Calculated properties

Within PBE+D3(BJ), Mo2S3Te (No. 31) is found to have a cell volume per atom of 19.0 Å^3/atom.